First-principles data

PBE+D3 run on Cu6AlGe in Pmm2, -2% biaxial strain in the (100) plane finished: density of states within about 0.2 eV of the Fermi level = 0.265 states/eV per atom